HSE06+D3(BJ) gives CN₂OS₂ (P2₁2₁2₁, No. 19) an average volume per atom of 17.7 Å^3/atom.